When the $\mathrm{Ge_{Si}}$ defect (site 4 of 4) in HfTi$_3$Si$_4$ (Pm, no. 6) (doped with 25% germanium) is calculated with DFT (r2SCAN), the mean density of states in a window of roughly ±0.4 eV centred on E$_F$ is 0.364 states/eV per atom.

We ran DFT (r2SCAN) on BaSrAl8 (C2/m) and found that its mean density of states in a window of roughly ±0.4 eV centred on E$_F$ is 0.251 states/eV per atom.

We ran DFT-PBE on S substituting for C (site 2 of 2) in Ta3Nb3C2N (P3) (16.7% S) and found that its mean density of states in a window of roughly ±0.4 eV centred on E$_F$ is 0.356 states/eV per atom.

We ran DFT (r2SCAN) on the $\mathrm{V_{C}}$ (q = 0) defect in Si$_5$C (P$\bar{6}$m2, no. 187) (36-atom supercell) and found that its mean density of states in a window of roughly ±0.4 eV centred on E$_F$ is 0.199 states/eV per atom.

We ran DFT-PBE on Zr$_3$CN$_2$ (I4/mmm, no. 139) and found that its mean density of states in a window of roughly ±0.4 eV centred on E$_F$ is 0.261 states/eV per atom.

We ran DFT (r2SCAN) on the $\mathrm{Ge_{Si}}$ defect (next to 4 Co) in Co$_3$NiSi$_8$ (Pmmm, no. 47) (1 of 16 replaced) and found that its mean density of states in a window of roughly ±0.4 eV centred on E$_F$ is 0.243 states/eV per atom.

We ran revPBE on AgW$_3$ (Fm$\bar{3}$m, no. 225) and found that its mean density of states in a window of roughly ±0.4 eV centred on E$_F$ is 1.023 states/eV per atom.

When Nb$_2$Rh$_5$Cu$_2$Al$_5$ (P4mm, no. 99) is calculated with DFT (r2SCAN) (remark: doubtful: the average over energy may be far from the value at the Fermi level itself, and can even change the other way), the mean density of states in a window of roughly ±0.4 eV centred on E$_F$ is 0.416 states/eV per atom.

When Ga substituting for Pt in IrPt4 (I4/m) (4.17% Ga) is calculated with DFT-PBE, the mean density of states in a window of roughly ±0.4 eV centred on E$_F$ is 1.347 states/eV per atom.

As measured, Li (bcc, Im-3m) has a Young's modulus of 11.5 GPa. As measured, Li (β (bcc, A2), Im-3m) has a shear modulus of 4.2 GPa. We ran DFT (LDA) on face-centered cubic Li and found that its mean density of states in a window of roughly ±0.4 eV centred on E$_F$ is 0.506 states/eV per atom, its Voigt–Reuss–Hill shear modulus is 6.05 GPa, its VRH-averaged elastic modulus E is 16.02 GPa, its single-crystal elastic constant C11 is 17.82 GPa, its single-crystal elastic constant C12 is 13.67 GPa and its single-crystal elastic constant C44 is 11.94 GPa.

When the $\mathrm{Zn_{Al}}$ defect in D03 Fe$_3$Al (1 of 8 replaced) is calculated with DFT-PBEsol (remark: doubtful: the average over energy may be far from the value at the Fermi level itself, and can even change the other way), the mean density of states in a window of roughly ±0.4 eV centred on E$_F$ is 1.049 states/eV per atom and the spin polarization ratio near the Fermi energy is -21.72 %.

When AuGa (Pnma, no. 62) is calculated with rSCAN, the mean density of states in a window of roughly ±0.4 eV centred on E$_F$ is 0.242 states/eV per atom.

When the $\mathrm{V_{I}}$ (q = 0) defect in Sn$_6$As$_3$I$_2$Cl (C2/m, no. 12) (36-atom supercell) is calculated with DFT-PBE, the mean density of states in a window of roughly ±0.4 eV centred on E$_F$ is 0.186 states/eV per atom.

We ran DFT-PBEsol on WMo$_7$N$_8$ (P$\bar{6}$m2, no. 187) and found that its mean density of states in a window of roughly ±0.4 eV centred on E$_F$ is 0.409 states/eV per atom.

When Ge5Sn (P3m1) is calculated with SCAN, the mean density of states in a window of roughly ±0.4 eV centred on E$_F$ is 0.065 states/eV per atom.

When the $\mathrm{Ta_{Hf}}$ defect in TiHfCN (R3m, no. 160) (1 of 7 replaced) is calculated with DFT-PBEsol, the mean density of states in a window of roughly ±0.4 eV centred on E$_F$ is 0.294 states/eV per atom.

When the $\mathrm{Hf_{Ta}}$ defect in TaW$_2$Si$_6$ (C2/m, no. 12) (1 of 5 replaced) is calculated with DFT (r2SCAN), the mean density of states in a window of roughly ±0.4 eV centred on E$_F$ is 0.211 states/eV per atom.

When the $\mathrm{S_{i}}$ (q = 0) defect in 1T-NbS$_2$ (27-atom simulation cell, +1% equibiaxial strain parallel to (0001)) is calculated with DFT (LDA), the mean density of states in a window of roughly ±0.4 eV centred on E$_F$ is 0.379 states/eV per atom.

When Sc3Ta3Al2N2 (Amm2) is calculated with DFT-PBEsol, the mean density of states in a window of roughly ±0.4 eV centred on E$_F$ is 0.561 states/eV per atom.

We ran DFT (r2SCAN) on HfRu2IrO8 (Immm) and found that its mean density of states in a window of roughly ±0.4 eV centred on E$_F$ is 0.581 states/eV per atom.

We ran DFT (r2SCAN) on Ta$_2$NbGe$_6$ (C222, no. 21) and found that its mean density of states in a window of roughly ±0.4 eV centred on E$_F$ is 0.316 states/eV per atom.

We ran RPBE on ZrTaC2 (R-3m) and found that its mean density of states in a window of roughly ±0.4 eV centred on E$_F$ is 0.276 states/eV per atom.

When CdSnHg$_2$S$_4$ (P4/mmm, no. 123) is calculated with DFT-PBE (remark: doubtful), the mean density of states in a window of roughly ±0.4 eV centred on E$_F$ is 0.192 states/eV per atom.

We ran DFT (LDA) on the $\mathrm{V_{Mo}}$ (q = 0) defect in La$_2$TiMoN$_4$ (P$\bar{6}$m2, no. 187) (32-atom supercell) and found that its mean density of states in a window of roughly ±0.4 eV centred on E$_F$ is 0.365 states/eV per atom.

When TaNb2MoAl12 (Pmmm) is calculated with revTPSS, the mean density of states in a window of roughly ±0.4 eV centred on E$_F$ is 0.257 states/eV per atom.

When the $\mathrm{Al_{Co}}$ (q = 0) defect in CoRuAl$_2$ (Fm$\bar{3}$m, no. 225) (32-atom supercell) is calculated with MS2, the mean density of states in a window of roughly ±0.4 eV centred on E$_F$ is 0.272 states/eV per atom.

We ran revTPSS on the $\mathrm{Zn_{Ni}}$ defect (site 3 of 3) in Ni$_5$Te$_8$ (P$\bar{3}$m1, no. 164) (1 of 10 replaced) and found that its mean density of states in a window of roughly ±0.4 eV centred on E$_F$ is 0.584 states/eV per atom.

We ran DFT (r2SCAN) on HfWO$_5$ (Pm, no. 6) (remark: doubtful: the average over energy may be far from the value at the Fermi level itself, and can even change the other way) and found that its mean density of states in a window of roughly ±0.4 eV centred on E$_F$ is 0.005 states/eV per atom.

When SrAg$_4$Au (P$\bar{6}$m2, no. 187) is calculated with DFT-PBEsol, the mean density of states in a window of roughly ±0.4 eV centred on E$_F$ is 0.355 states/eV per atom and the E$_{mix}$ (ref. SrAg$_5$ and SrAu$_5$, both P6/mmm) is -29.94 meV atom⁻¹.

We ran PBE+D2 on the $\mathrm{N_{S}}$ defect in Nb$_2$SSe$_3$ (P3m1, no. 156) (1 of 4 replaced) (remark: doubtful) and found that its mean density of states in a window of roughly ±0.4 eV centred on E$_F$ is 0.664 states/eV per atom.

We ran revPBE on the $\mathrm{Al_{Si}}$ defect (site 1 of 4) in Ca$_3$LaSi$_8$ (P$\bar{4}$m2, no. 115) (doped with 6.25% aluminum) and found that its mean density of states in a window of roughly ±0.4 eV centred on E$_F$ is 0.313 states/eV per atom.

When Hg substituting for Sb in ScGeSbTe4 (R3m) (1 in 4) is calculated with RPBE, the mean density of states in a window of roughly ±0.4 eV centred on E$_F$ is 0.150 states/eV per atom.